Calculated properties

PET-OMat-S+D3(BJ) (machine-learned potential) gives Bi2Se2Te [Immm] (remark: doubtful: it relaxed to a cell whose proportions differ from the given one's by over 8%) a ΔE$_{f}$ of -0.22 eV/atom. In experiments on Bi2Se2Te (R-3m), the formation enthalpy is -128 kJ/mol.

HISS gives RbLiZnO$_{2}$ (100) [No. 119] (film 7.0 angstroms in thickness) a calculated E$_{g}$^dir of 3.804 eV.

r2SCAN+rVV10 gives CoSb2-type iridium pernitride a calculated largest energy gap near the Fermi level of 0.528 eV and a calculated E$_{LUMO}$ − E$_{HOMO}$ of 0.528 eV.

PBEsol predicts that N on the P site in ordered GaP$_{0.25}$As$_{0.25}$Sb$_{0.5}$ [No. 82] (1-in-4 replacement) has a ΔE$_{sub}$ of 1.00 eV.

EAM (force field) predicts that MgPd$_{3}$Au$_{3}$ (10-11) [No. 176] (film 7.6 angstroms in thickness) has a surface energy γ of 1.22 J m⁻².

HISS gives a (110)-oriented slab of PdNi$_{4}$ (≈9-Å-thick layer, film plane {100} in the underlying cubic frame, outermost Pd exchanged for Fe) (remark: doubtful: the run may have ended in a false, metastable or unconverged electronic or spin state) a magnetic moment per atom of 1.05 μB per atom.

HSE06 gives perovskite CsCaH3 [Pm-3m] a calculated bandgap energy of 4.32 eV.

PBEsol predicts that P on the S site in AgCu$_{2}$TiS$_{4}$ [No. 121] (1-in-16 replacement) has a mean density of states in a window of roughly ±0.4 eV centred on E$_{F}$ of 0.427 states/eV per atom.

SevenNet-0+D3(BJ) (machine-learned potential) gives ZrHf$_{2}$Se$_{5}$S [No. 8] an atomic volume of 23.8 A^3/atom.

PBEsol predicts that neutral Cu on the P site in K$_{3}$Cu$_{3}$P$_{2}$ [No. 166] (32-atom cell, chemical potentials of the pure elements) has a formation energy of 3.47 eV.

r2SCAN+rVV10 predicts that CuZn$_{3}$Ga [No. 63] has a mean density of states in a window of roughly ±0.2 eV centred on E$_{F}$ of 0.188 states/eV per atom.

HSE06+BSE gives Si$_{2}$AsNO [No. 4] a median of the optical transition energies of 5.872 eV.

PET-OMat-S (machine-learned potential) predicts that the (11-20) surface of NiCuF6 [R-3] (9.7 Å film) has a surface energy γ of 0.52 J m⁻².

HISS predicts that the (001) surface of MnSe2O5 [C2/c] (7.6 Å film) has a magnetic moment per atom of 0.62 μB per atom.

r2SCAN+D4 predicts that ordered GaAs$_{0.5}$Sb$_{0.5}$ [No. 31] has a calculated largest energy gap near the Fermi level of 0.419 eV and a calculated E$_{LUMO}$ − E$_{HOMO}$ of 0.419 eV. In experiments on GaAs0.5Sb0.5 (alloy, F-43m), the band gap is 0.81 eV.

PBEsol gives Nb substituting for V in WTiV2O8 [Cmmm] (1 in 4) a mean density of states in a window of roughly ±0.4 eV centred on E$_{F}$ of 0.467 states/eV per atom, a spin polarization near E$_{F}$ of 37.15 %, a total spin magnetic moment of the cell of 6.052 μ_B and a largest local magnetic moment (spin contribution) of 1.429 μ_B.